Relaxed structures from a DFT study of Mg at the Σ19 (116)[1-10] symmetric tilt grain boundary in bcc Mo

They can include metastable forms and reference structures, such as a clean host or a free molecule. Learned potentials proposed many of the starting structures, and made any amorphous part.

A slab (MgMo107), relaxed in r2SCAN with the first 14 atoms held:
108
Lattice="4.4559 6.867 0 -4.4559 6.867 0 0 0 39.98" pbc="T T F"
Mo -1.113 6.954 18.646
Mo 3.343 6.954 18.646
Mo 1.115 4.88 19.193
Mo 1.115 11.747 19.193
Mo -1.113 2.616 19.312
Mo -1.113 9.483 19.312
Mo 1.115 2.745 20.704
Mo -1.113 4.949 20.741
Mo 1.115 9.612 20.704
Mo -1.113 11.816 20.741
Mo -3.341 7.062 21.288
Mo 1.115 7.062 21.288
Mo -1.113 2.389 22.086
Mo -1.113 9.256 22.086
Mo -1.113 4.189 6.499
Mo -1.113 11.056 6.499
Mo 1.115 1.942 6.997
Mo 1.115 8.808 6.997
Mo -1.113 6.533 7.422
Mo 3.343 6.533 7.422
Mo 1.115 4.443 7.794
Mo 1.115 11.31 7.794
Mo -1.113 2.325 8.274
Mo -1.113 9.191 8.274
Mo -3.341 7.012 8.814
Mo 1.115 7.012 8.814
Mo -1.113 4.851 9.396
Mo -1.113 11.718 9.396
Mo 1.115 2.683 9.896
Mo 1.115 9.55 9.896
Mo -1.113 7.37 10.405
Mo 3.343 7.37 10.405
Mo -3.341 5.198 10.883
Mo 1.115 5.198 10.883
Mo -1.113 3.019 11.394
Mo -1.113 9.886 11.394
Mo -3.341 7.717 11.906
Mo 1.115 7.717 11.906
Mo -1.113 5.556 12.439
Mo 3.343 5.556 12.439
Mo 1.115 3.394 12.953
Mo 1.115 10.261 12.953
Mo -1.113 8.082 13.435
Mo 3.343 8.082 13.435
Mo -3.341 5.923 13.974
Mo 1.115 5.923 13.974
Mo -1.113 3.749 14.469
Mo -1.113 10.616 14.469
Mo -3.341 8.436 14.958
Mo 1.115 8.436 14.958
Mo -1.113 6.27 15.51
Mo 3.343 6.27 15.51
Mo 1.115 4.115 16.023
Mo 1.115 10.982 16.023
Mo -1.113 1.904 16.448
Mo -1.113 8.771 16.448
Mo -3.341 6.63 17.087
Mo 1.115 6.63 17.088
Mo -1.113 4.503 17.547
Mo -1.113 11.37 17.547
Mo 1.115 2.261 17.933
Mo 1.115 9.128 17.933
Mo 1.115 4.635 22.435
Mo 1.115 11.503 22.434
Mo -1.113 6.749 22.87
Mo 3.343 6.748 22.87
Mo 1.115 2.023 23.547
Mo 1.115 8.888 23.539
Mo -1.114 4.238 23.959
Mo -1.113 11.105 23.959
Mo -3.341 6.388 24.462
Mo 1.115 6.386 24.464
Mo -1.114 8.548 25.032
Mo 3.343 8.548 25.032
Mo 1.115 3.865 25.514
Mo 1.115 10.732 25.514
Mo -1.113 6.039 25.996
Mo 3.342 6.039 25.996
Mo -3.341 8.194 26.549
Mo 1.115 8.199 26.529
Mo -1.112 3.506 27.025
Mo -1.115 10.373 27.025
Mo -3.341 5.664 27.545
Mo 1.115 5.673 27.563
Mo -1.119 7.829 28.073
Mo 3.348 7.829 28.073
Mo 1.115 3.135 28.596
Mo 1.115 9.994 28.584
Mo -1.106 5.313 29.083
Mo 3.335 5.313 29.083
Mo 1.114 7.49 29.546
Mo -3.341 7.48 29.588
Mo -1.115 2.788 30.077
Mo -1.112 9.655 30.077
Mo 1.115 11.829 30.593
Mo 1.115 4.967 30.67
Mo -1.096 7.115 31.163
Mo 3.325 7.115 31.163
Mo 1.114 2.394 31.678
Mo 1.114 9.286 31.695
Mo -1.144 4.524 32.152
Mo -1.083 11.391 32.152
Mo -3.341 6.62 32.54
Mo 1.114 6.749 32.477
Mo -1.044 2.148 32.992
Mo -1.183 9.016 32.992
Mo 1.115 11.123 33.477
Mg 1.114 4.152 33.915

A slab (MgMo107), relaxed in r2SCAN with the first 14 atoms held:
108
Lattice="4.4559 6.867 0 -4.4559 6.867 0 0 0 39.98" pbc="T T F"
Mo -1.113 6.954 18.646
Mo 3.343 6.954 18.646
Mo 1.115 4.88 19.193
Mo 1.115 11.747 19.193
Mo -1.113 2.616 19.312
Mo -1.113 9.483 19.312
Mo 1.115 2.745 20.704
Mo -1.113 4.949 20.741
Mo 1.115 9.612 20.704
Mo -1.113 11.816 20.741
Mo -3.341 7.062 21.288
Mo 1.115 7.062 21.288
Mo -1.113 2.389 22.086
Mo -1.113 9.256 22.086
Mo -1.112 4.01 6.525
Mo -1.112 10.582 6.486
Mo 1.15 2.121 6.965
Mg 3.344 6.636 6.994
Mo 1.081 8.987 6.965
Mo -1.113 6.512 7.434
Mo 1.157 4.464 7.804
Mo 1.073 11.331 7.805
Mo -1.113 2.327 8.337
Mo -1.113 9.115 8.373
Mo -3.306 7.001 8.855
Mo 1.08 7.001 8.855
Mo -1.113 11.697 9.339
Mo -1.113 4.833 9.37
Mo 1.106 2.666 9.9
Mo 1.125 9.533 9.9
Mo -1.113 7.342 10.423
Mo 3.343 7.334 10.353
Mo -3.343 5.189 10.888
Mo 1.117 5.189 10.888
Mo -1.113 3.011 11.41
Mo -1.113 9.883 11.405
Mo -3.348 7.711 11.925
Mo 1.123 7.711 11.925
Mo -1.113 5.552 12.423
Mo 3.343 5.551 12.429
Mo 1.115 3.39 12.951
Mo 1.116 10.257 12.951
Mo -1.113 8.071 13.442
Mo 3.343 8.071 13.425
Mo -3.345 5.916 13.979
Mo 1.119 5.916 13.979
Mo -1.113 3.741 14.473
Mo -1.113 10.608 14.468
Mo -3.342 8.432 14.966
Mo 1.116 8.432 14.966
Mo -1.113 6.266 15.504
Mo 3.343 6.266 15.51
Mo 1.115 4.111 16.024
Mo 1.115 10.978 16.024
Mo -1.113 1.9 16.445
Mo -1.113 8.768 16.448
Mo -3.341 6.628 17.09
Mo 1.115 6.628 17.09
Mo -1.113 4.501 17.55
Mo -1.113 11.369 17.546
Mo 1.114 2.26 17.936
Mo 1.116 9.127 17.936
Mo 1.115 4.637 22.432
Mo 1.115 11.504 22.432
Mo -1.112 6.749 22.876
Mo 3.343 6.749 22.876
Mo 1.116 2.022 23.544
Mo 1.115 8.889 23.544
Mo -1.112 4.238 23.96
Mo -1.112 11.105 23.96
Mo -3.34 6.388 24.46
Mo 1.116 6.388 24.46
Mo -1.112 8.547 25.034
Mo 3.344 8.547 25.034
Mo 1.116 3.866 25.513
Mo 1.116 10.733 25.513
Mo -1.112 6.037 26.004
Mo 3.344 6.037 26.004
Mo -3.34 8.195 26.546
Mo 1.116 8.195 26.546
Mo -1.112 3.508 27.029
Mo -1.112 10.375 27.029
Mo -3.34 5.669 27.54
Mo 1.116 5.669 27.54
Mo -1.112 7.829 28.077
Mo 3.344 7.829 28.077
Mo 1.116 3.131 28.585
Mo 1.116 9.998 28.585
Mo -1.111 5.309 29.097
Mo 3.344 5.309 29.097
Mo -3.339 7.481 29.575
Mo 1.117 7.481 29.575
Mo -1.111 2.793 30.085
Mo -1.111 9.66 30.085
Mo 1.117 4.961 30.585
Mo 1.117 11.828 30.585
Mo -1.111 7.12 31.167
Mo 3.345 7.12 31.167
Mo 1.117 2.432 31.707
Mo 1.117 9.299 31.707
Mo -1.111 4.552 32.186
Mo -1.111 11.419 32.185
Mo -3.339 6.64 32.558
Mo 1.117 6.64 32.558
Mo -1.111 2.058 32.984
Mo -1.111 8.924 32.984
Mo 1.117 4.294 33.481
Mo 1.117 11.161 33.481
